Calculated properties

Compound & Symmetry & Case & Functional & Remark & Result \\
\hline
gaseous ZrCl4(NHMe2) & - & name: tetrachloro(dimethylamine)zirconium & binary-encounter-Bethe (BEB) theory on G0W0 levels//ωB97X-D3(BJ) & not checked against measurements & total electron-impact ionization cross section at 100 eV 25.5 Å²; total electron-impact ionization cross section at 200 eV 19.9 Å²; total electron-impact ionization cross section at 500 eV 11.5 Å²; total electron-impact ionization cross section at 1000 eV 6.90 Å² \\
monoclinic HfO2 & P21/c & Sc on Hf's site next to Ti on Hf's site, charge -1, atom: Sc with 7 O at 2.06 to 2.31 Å, part of the defect & r2SCAN ΔSCF & such values missed their lab check, which had only other elements & Sc 2p BE shift referenced to the scandium-on-hafnium defect with charge -1 0.10 eV; initial-state term of ΔE$_B$(Sc 2p) (reference: Sc on the Hf site, defect charge -1) 0.18 eV; final-state component of the Sc 2p CLS (vs. Sc_Hf with q = -1) -0.08 eV \\
2H-MoS2 & P63/mmc & Se on S's site next to interstitial H, 2H polytype, at the measured lattice, charge +1, C3v symmetry, atom: the defect's H, with 1 S as neighbours & DFT (r2SCAN) & - & highest single-atom vibrational wavenumber with all other atoms frozen 2422 cm^-1; Einstein-oscillator wavenumber ν̃_E for one atom vibrating along its second-stiffest axis in an otherwise rigid lattice 494 cm^-1; single-atom vibrational frequency in the softest direction with all other atoms frozen 481 cm^-1 \\
amorphous In-Ga-Zn oxide (In:Ga:Zn = 1:3:2) & - & Zn atom (bonded to 4 O; 3.84 Å from the defect) at an O vacancy holding one H (charge +1; as H on metal; the missing O was bonded to 2 Ga and 2 Zn; nearest metals Zn at 1.7 Å, Ga at 1.9 Å, Ga at 2.3 Å, Zn at 2.4 Å and Ga at 3.4 Å) & HSE06 on r2SCAN geometries & such values missed their lab check; a learned potential made the glass & ⁶⁷Zn NMR quadrupolar coupling parameter C_Q 24.6 MHz \\
an extra Ir atom in amorphous SiOₓ with x = 1.75 & - & charge 0, mean over cells & DFT (r2SCAN) & the glass is a bond-switching model & net spin moment at the migration saddle point 1 μ_B; minimum Ir–neighbour separation at the saddle point of the migration path 2.25 Å; network deformation energy of the glass in the activated state of the diffusion hop 6.23 eV \\
a 2-atom Sn cluster on bare Ge(100), with buckled dimers (p(2×2)) & - & lowest form found, unreacted with the surface & rev-vdW-DF2 & the same calculation in r2SCAN+rVV10 missed its lab check & E$_b$/n relative to isolated adatoms (positive = attractive) 0.26 eV; energy required to detach a single atom from the cluster onto the bare surface as an isolated adatom 0.53 eV \\
Ga-Zn-O in the amorphous phase (Ga:Zn at. ratio 1:5) & - & O atom (neighbours Zn at 1.80 Å (which has 3 O), Ga at 1.91 Å (4 O), Zn at 2.08 Å (4 O); 2.21 Å from the defect) at an O vacancy (charge +2; the missing O was bonded to 1 Ga and 3 Zn; nearest metals Ga at 2.0 Å, Zn at 2.1 Å, Zn at 2.6 Å, Zn at 2.7 Å and Ga at 3.2 Å), convolved with a 1 eV broadening function, energies calibrated on the observed peak of ZnO & LAK with a full core hole on r2SCAN geometries & not checked against measurements; a learned potential made the glass & O K-edge absorption cross section at the 1st of 4 peaks 1.04 Mb; O K-edge XAS peak cross-section (peak 2 of 4) 0.91 Mb; absolute height of the 3rd of 4 oxygen K-edge absorption peaks 0.49 Mb; oxygen K-edge X-ray absorption cross section at peak 4 of 4 0.60 Mb \\
ZrSiO4 & I41/amd & N migration by the vacancy mechanism, path: the lowest for long-range travel, on O's site, paired with a vacancy of O, charge -1 & hybrid DFT (HSE06) & a rival form or path lies close; not checked against measurements & migration volume ΔV$_m$ = ∂E$_m$/∂P 9.7 Å3; dE_m/dε for in-plane biaxial strain, (001) plane (ε > 0 in tension) -105 meV/%; lowest (signed) strain coefficient of the migration energy among orientations, under uniaxial tension along [100] -67 meV/%; maximum strain derivative of the migration barrier over orientations, uniaxial stress along [100] (tensile strain positive) -33 meV/% \\